First-principles data

[r²SCAN+rVV10 with HSE06 band edges] 3R-MoS2 (space group R3m), Ag on Mo's site (remark: less sure for a partly filled d or f shell; a charge may not be stable): (+/0) level relative to the valence band maximum = 0.01 eV, donor ionization energy (+/0) = 1.41 eV